Calculated properties

Calculations on La$_{3}$Ga$_{2}$ (I4/mmm, #139) (biaxially strained by +3% in the (001) plane) with HSEsol (remark: doubtful) yield an elastic strain energy of 6.214 meV/atom.
Calculations on manganese aluminum (Pm-3m, #221) (biaxially strained by -1.6% in the (110) plane) with MACE-MPA-0 (machine-learned potential) yield an elastic strain energy of 5.347 meV/atom and a ⟨σ$_{∥}$⟩ (tension positive) of -4.270 GPa.
With rVV10, we obtain for As$_{4}$S$_{3}$O (P1, #1) (biaxially strained by -3% in the (001) plane) an elastic strain energy of 10.95 meV/atom and a ⟨σ$_{∥}$⟩ (tension positive) of -2.678 GPa.
Calculations on MgZnO$_{2}$ (P4/mmm, #123) ([110] axis strained uniaxially by -1.5%) with LDA yield an elastic strain energy of 1.491 meV/atom and a stress along the uniaxial loading direction (positive for tension) of -3.541 GPa.
With PBEsol, we obtain for InGaAl₂N₄ (P-42m) (+0.8% biaxial strain in the (110) plane) an elastic strain energy of 1.651 meV/atom and a ⟨σ$_{∥}$⟩ (tension positive) of 2.921 GPa.
Calculations on chalcopyrite cadmium germanium diarsenide (I-42d, #122) ([110] axis strained uniaxially by +1.5%) with AM05 yield an elastic strain energy of 1.269 meV/atom and a stress along the uniaxial loading direction (positive for tension) of 1.114 GPa.
Calculations on ZrS2 (R-3m) (-1% biaxial strain in the (0001) plane) with r2SCAN+D3(BJ) yield an elastic strain energy of 2.542 meV/atom and a ⟨σ$_{∥}$⟩ (tension positive) of -1.723 GPa.
Calculations on Cd$_{4}$Zn$_{2}$Se$_{2}$Te$_{3}$S (P1, #1) (biaxially strained by +2% in the (100) plane) with Stillinger-Weber (force field) yield an elastic strain energy of 7.520 meV/atom and a ⟨σ$_{∥}$⟩ (tension positive) of 2.081 GPa.